Simulation summary

We ran r2SCAN + spin-orbit coupling on conduction-band electrons in beta-zinc diphosphide (remark: The undoped crystal's own electrons and holes change the coefficient by 10 μV/K or more up to 10¹⁸ per cm³ at 900 K, and the second set's often at heavier doping and lower temperature too. Those values hang on the gap, and on giving electrons and holes the same relaxation time. r2SCAN usually makes a gap too narrow. HSE06 gives these bands a gap of 1.45 eV) and found that its S at carrier concentration 1e+18 cm⁻³ and T = 300 K is -442 μV/K, its S at carrier concentration 1e+19 cm⁻³ and T = 300 K is -262 μV/K, its S at carrier concentration 1e+20 cm⁻³ and T = 300 K is -154 μV/K and its S at carrier concentration 1e+21 cm⁻³ and T = 300 K is -45 μV/K.
We ran r²SCAN on CuInSeS (Cc) and found that its mean force-constant self-term for Cu is 57 N/m, its mean force-constant self-term for In is 140 N/m, its mean force-constant self-term for Se is 128 N/m and its mean force-constant self-term for S is 139 N/m.
We ran r²SCAN on Zr3NiN (Cmcm) and found that its plasma frequency is 3.3 eV, its square root of the mean-square Fermi velocity is 0.38 ×10⁶ m/s, its ω_log is 20 meV, its coupling-weighted RMS phonon energy is 26 meV, its electron-phonon coupling constant λ times mean square phonon energy is 210 meV² and its energy below which phonons contribute 50% of the EPC constant λ is 20 meV.
When IrAsS (Pca2_1) is calculated with r2SCAN + spin-orbit coupling, the Seebeck coefficient S of the undoped material at 900 K is -291 μV/K.
We ran r2SCAN+U on Ba3Fe2TiO9 (P6_3mc) (at 300 K) and found that its percentage ratio of third-order to harmonic forces under classical thermal sampling is 16, its percentage contribution of four-phonon processes to the scattering of heat-carrying phonons is 5 and its coherence contribution to lattice thermal conductivity in percent is 18.
When Ca3MoO6 (P2_1/c) (at 300 K) is calculated with r²SCAN, the median mean free path of heat-carrying phonons is 9.9 nm, the median speed of heat-carrying phonons is 3.3 km/s and the κ-weighted median phonon relaxation time is 3.0 ps.
When Ba4Ga2O7 (P2_1/c) is calculated with r²SCAN, the frequency of the strongest IR mode is 261 cm^-1, the infrared intensity IIR of the strongest IR-active phonon is 1026 km/mol, the total infrared absorption intensity is 8084 km/mol and the wavenumber of the highest-lying longitudinal polar phonon is 697 cm^-1.
We ran r²SCAN on CsKC4N6 (C2/c) and found that its F_vib(50 K) is 104 meV per atom, its F_vib(100 K) is 100 meV per atom, its F_vib(200 K) is 83 meV per atom, its F_vib(298 K) is 59 meV per atom, its F_vib(600 K) is -47 meV per atom and its F_vib(1000 K) is -236 meV per atom.
When parkerite-type Rh3Bi2S2 is calculated with r2SCAN + spin-orbit coupling (remark: The undoped crystal's own electrons and holes change the coefficient by 10 μV/K or more up to 10²¹ per cm³ at 300 K, up to 10²¹ at 600 K and up to 10²¹ at 900 K, and the second set's often at heavier doping and lower temperature too. Those values, of which some even have their sign reversed, hang on the overlap, and on giving electrons and holes the same relaxation time. r2SCAN can close a real gap), the electrical conductivity divided by relaxation time (undoped, third-best conducting axis, 300 K) is 55 ×10¹⁸ per Ω m s, the electrical conductivity divided by relaxation time (undoped, third-best conducting axis, 600 K) is 54 ×10¹⁸ per Ω m s and the electrical conductivity divided by relaxation time (undoped, third-best conducting axis, 900 K) is 53 ×10¹⁸ per Ω m s.
When Ba3Lu4O9 (R32) is calculated with r²SCAN, the dimensionless Fröhlich coupling strength for electrons is 3.29, the electron polaron stabilization energy is 148 meV, the electron polaron effective mass is 1.3 m0, the valence-band Fröhlich constant is 4.98, the binding energy of the hole polaron is 233 meV and the mean longitudinal optical phonon energy is 42 meV.
When Nb5B6 (Cmmm) (at 600 K) is calculated with r²SCAN, the cutoff frequency for 50% of the phonon heat transport is 164 cm^-1 and the cutoff frequency for 90% of the phonon heat transport is 218 cm^-1.
When CrSiF6·4H2O (P2_1/c) is calculated with r2SCAN+U+rVV10 and HSE06, the wavenumber of the highest-lying longitudinal polar phonon is 3636 cm^-1.
When BaAuSn3 (I4mm) is calculated with r²SCAN, the ρ (I ∥ a) at 300 K is 14 μΩ·cm and the resistivity ρc at T = 300 K is 79 μΩ·cm.
When BaSm2O4 (Pnma) (at 300 K) is calculated with r²SCAN, the phonon thermal conductivity is 3.9 W m-1 K-1, the lattice thermal conductivity κ_pure of isotopically pure material is 4.0 W m-1 K-1, the phonon thermal conductivity for a grain size of 100 nm is 2.9 W m-1 K-1, the lattice component of thermal diffusivity is 1.8 mm²/s, the volumetric heat capacity at constant volume is 2.16 MJ/(m³ K) and the anharmonic linewidth/frequency (heat-capacity-weighted, %) is 2.9.
We ran r²SCAN on thortveitite-type copper pyroarsenate and found that its percentage change in lattice constant a for a volume change of 1% is 0.77, its Δb/b (%) per 1% ΔV/V is 0.13 and its percent expansion of the c axis for 1% volume expansion is 0.33.
When conduction-band electrons in TiGeO3 (I4/m) is calculated with HSE06 + spin-orbit coupling, the S at carrier concentration 1e+18 cm⁻³ and T = 900 K is -647 μV/K, the S at carrier concentration 1e+19 cm⁻³ and T = 900 K is -449 μV/K, the S at carrier concentration 1e+20 cm⁻³ and T = 900 K is -254 μV/K and the S at carrier concentration 1e+21 cm⁻³ and T = 900 K is -72 μV/K.